Computed values

gas-phase reaction [AlCl2(OMe)]2 → 2 AlCl2(OMe); r²SCAN-D4//PBE0-D3(BJ) (remark: not checked against measurements); dissociation enthalpy at 298 K: 287.7 kJ/mol
gas-phase reaction Mo2O2Cl6 → 2 MoOCl3; rev-vdW-DF2//PBE0-D3(BJ) (remark: not checked against measurements; a ground state's spin is unsure); dissociation enthalpy at 298 K: 90.1 kJ/mol
the gas-phase reaction [Sc(NCO)3]2 → 2 Sc(NCO)3; PBE0-D3(BJ) (remark: not checked against measurements); dissociation enthalpy at 298 K: 217.1 kJ/mol; reaction entropy at 298 K and 1 bar: 190 J/(mol K)
gas-phase reaction Ta2F10 → 2 TaF5; r²SCAN-D4//PBE0-D3(BJ) (remark: not checked against measurements); dissociation enthalpy at 298 K: 100.7 kJ/mol
gas-phase reaction Mo2O4Cl4 → 2 MoO2Cl2; optB88-vdW//PBE0-D3(BJ) (remark: not checked against measurements); dissociation enthalpy at 298 K: 22.4 kJ/mol
gas-phase reaction [GaMe2Cl]2 → 2 GaMe2Cl; ωB97M-V//PBE0-D3(BJ); dissociation enthalpy at 298 K: 107.7 kJ/mol; Gibbs energy of reaction at 298 K and 1 bar: 54 kJ/mol; Gibbs energy of reaction at 500 K and 1 bar: 17 kJ/mol; Gibbs energy of reaction at 700 K and 1 bar: -19 kJ/mol
gas-phase reaction [Ca(NMe2)2]2 → 2 Ca(NMe2)2; r²SCAN-D4//PBE0-D3(BJ) (remark: not checked against measurements); dissociation enthalpy at 298 K: 260.9 kJ/mol
gas-phase reaction [Ga(NH2)3]2 → 2 Ga(NH2)3; ωB97M-V//PBE0-D3(BJ) (remark: not checked against measurements); dissociation enthalpy at 298 K: 156.4 kJ/mol; Gibbs energy of reaction at 298 K and 1 bar: 106 kJ/mol; Gibbs energy of reaction at 500 K and 1 bar: 69 kJ/mol; Gibbs energy of reaction at 700 K and 1 bar: 31 kJ/mol
gas-phase reaction [Y(vinyl)3]2 → 2 Y(vinyl)3; PBE0-D3(BJ) (remark: not checked against measurements); dissociation enthalpy at 298 K: 203.6 kJ/mol; reaction entropy at 298 K and 1 bar: 218 J/(mol K)
gas-phase reaction [AlH2Me]2 → 2 AlH2Me; PBE0-D3(BJ) (remark: not checked against measurements); dissociation enthalpy at 298 K: 154.7 kJ/mol; reaction entropy at 298 K and 1 bar: 159 J/(mol K)
gas-phase reaction [Cu(OtBu)]2 → 2 Cu(OtBu); ωB97M-V//PBE0-D3(BJ) (remark: not checked against measurements; unsure, as CCSD(T) disagrees); dissociation enthalpy at 298 K: 222.1 kJ/mol; Gibbs energy of reaction at 298 K and 1 bar: 165 kJ/mol; Gibbs energy of reaction at 500 K and 1 bar: 125 kJ/mol; Gibbs energy of reaction at 700 K and 1 bar: 86 kJ/mol
gas-phase reaction [GaCl2(SH)]2 → 2 GaCl2(SH); ωB97M(2)//PBE0-D3(BJ) (remark: not checked against measurements); dissociation enthalpy at 298 K: 122.9 kJ/mol
gas-phase reaction [InH2(NH2)]2 → 2 InH2(NH2); r²SCAN-D4//PBE0-D3(BJ) (remark: not checked against measurements); dissociation enthalpy at 298 K: 209.4 kJ/mol
gas-phase reaction [ZnClI]2 → 2 ZnClI; PBE0-D3(BJ) (remark: not checked against measurements); dissociation enthalpy at 298 K: 91.4 kJ/mol; reaction entropy at 298 K and 1 bar: 150 J/(mol K)
gas-phase reaction [B(NHtBu)3]2 → 2 B(NHtBu)3; ωB97M-V//PBE0-D3(BJ) (remark: not checked against measurements; a species has a lower, rearranged form; the dimer is a loose pair); dissociation enthalpy at 298 K: 35.7 kJ/mol; Gibbs energy of reaction at 298 K and 1 bar: -25 kJ/mol; Gibbs energy of reaction at 500 K and 1 bar: -71 kJ/mol; Gibbs energy of reaction at 700 K and 1 bar: -117 kJ/mol
the gas-phase reaction [BHMe2]2 → 2 BHMe2; ωB97M-V//PBE0-D3(BJ) (remark: not checked against measurements); dissociation enthalpy at 298 K: 95.3 kJ/mol; Gibbs energy of reaction at 298 K and 1 bar: 34 kJ/mol; Gibbs energy of reaction at 500 K and 1 bar: -7 kJ/mol; Gibbs energy of reaction at 700 K and 1 bar: -47 kJ/mol
gas-phase reaction Ru2Cl4(CO)6 → 2 RuCl2(CO)3; ωB97M-V//PBE0-D3(BJ) (remark: not checked against measurements); dissociation enthalpy at 298 K: 223.5 kJ/mol
gas-phase reaction [ZrCl4]2 → 2 ZrCl4; ωB97M(2)//PBE0-D3(BJ) (remark: not checked against measurements); dissociation enthalpy at 298 K: 45.4 kJ/mol
gas-phase reaction W2O4Cl4 → 2 WO2Cl2; PBE0-D3(BJ) (remark: not checked against measurements); dissociation enthalpy at 298 K: 66.0 kJ/mol; reaction entropy at 298 K and 1 bar: 196 J/(mol K)
gas-phase reaction [Sr(OiPr)2]2 → 2 Sr(OiPr)2; ωB97M-V//PBE0-D3(BJ) (remark: not checked against measurements); dissociation enthalpy at 298 K: 257.4 kJ/mol; Gibbs energy of reaction at 298 K and 1 bar: 188 kJ/mol; Gibbs energy of reaction at 500 K and 1 bar: 138 kJ/mol; Gibbs energy of reaction at 700 K and 1 bar: 89 kJ/mol
gas-phase reaction [GaEtCl2]2 → 2 GaEtCl2; ωB97M-V//PBE0-D3(BJ); dissociation enthalpy at 298 K: 107.4 kJ/mol; Gibbs energy of reaction at 298 K and 1 bar: 48 kJ/mol; Gibbs energy of reaction at 500 K and 1 bar: 6 kJ/mol; Gibbs energy of reaction at 700 K and 1 bar: -36 kJ/mol
gas-phase reaction [Cu(OiPr)]2 → 2 Cu(OiPr); ωB97M(2)//PBE0-D3(BJ) (remark: not checked against measurements); dissociation enthalpy at 298 K: 245.6 kJ/mol
gas-phase reaction [B(NHMe)3]2 → 2 B(NHMe)3; r²SCAN-D4//PBE0-D3(BJ) (remark: not checked against measurements; the dimer is a loose pair); dissociation enthalpy at 298 K: 17.2 kJ/mol
the gas-phase reaction [BiBr3]2 → 2 BiBr3; ωB97M(2)//PBE0-D3(BJ) (remark: not checked against measurements); dissociation enthalpy at 298 K: 47.1 kJ/mol
the gas-phase reaction [BeF2]2 → 2 BeF2; ωB97M-V//PBE0-D3(BJ) (remark: not checked against measurements); dissociation enthalpy at 298 K: 147.6 kJ/mol; Gibbs energy of reaction at 298 K and 1 bar: 106 kJ/mol; Gibbs energy of reaction at 500 K and 1 bar: 76 kJ/mol; Gibbs energy of reaction at 700 K and 1 bar: 47 kJ/mol
the gas-phase reaction [AlMe2(NH2)]2 → 2 AlMe2(NH2); CCSD(T)//PBE0-D3(BJ) (remark: not checked against measurements); dissociation enthalpy at 298 K: 234.4 kJ/mol
gas-phase reaction Mo2I8 → 2 MoI4; rev-vdW-DF2//PBE0-D3(BJ) (remark: not checked against measurements; a ground state's spin is unsure); dissociation enthalpy at 298 K: 34.5 kJ/mol
gas-phase reaction [Y(OH)3]2 → 2 Y(OH)3; ωB97M-V//PBE0-D3(BJ) (remark: not checked against measurements); dissociation enthalpy at 298 K: 263.2 kJ/mol; Gibbs energy of reaction at 298 K and 1 bar: 214 kJ/mol; Gibbs energy of reaction at 500 K and 1 bar: 179 kJ/mol; Gibbs energy of reaction at 700 K and 1 bar: 144 kJ/mol
gas-phase reaction [TiCl4]2 → 2 TiCl4; PBE0-D3(BJ) (remark: not checked against measurements; the dimer is a loose pair); dissociation enthalpy at 298 K: 13.0 kJ/mol; reaction entropy at 298 K and 1 bar: 128 J/(mol K)
gas-phase reaction [B(SiH3)3]2 → 2 B(SiH3)3; r²SCAN-D4//PBE0-D3(BJ) (remark: not checked against measurements); dissociation enthalpy at 298 K: 232.5 kJ/mol
the gas-phase reaction [GaCl2(OtBu)]2 → 2 GaCl2(OtBu); r²SCAN-D4//PBE0-D3(BJ) (remark: not checked against measurements); dissociation enthalpy at 298 K: 241.1 kJ/mol
the gas-phase reaction [IrCl(PF3)2]2 → 2 IrCl(PF3)2; r²SCAN-D4//PBE0-D3(BJ) (remark: not checked against measurements); dissociation enthalpy at 298 K: 187.6 kJ/mol